Computed values

We ran r²SCAN on a Zn atom (bonded to 4 O; 4.00 Å from the defect) at interstitial H (charge -1; as a hydroxyl; nearest metals Ga at 2.2 Å, Ga at 2.3 Å, Ga at 2.6 Å, Zn at 2.7 Å and Ga at 2.8 Å) in amorphous InGaZnO4 (cooled at 270 K/ps) (remark: not checked against measurements; a learned potential made the glass; metals trap two of the electrons, and in HSE06 such forms are almost never as stable as charge +1; includes a lasting rearrangement of the glass; without the cell's charged background, about 0.2 eV higher per unit of positive charge; with the core hole its sign may differ) and found that its initial-state zinc 1s core-electron binding energy minus its mean value in the film without defects is 0.19 eV and its initial-state chemical shift of the Zn 1s XPS binding energy from the same atom's defect-free value is 0.21 eV.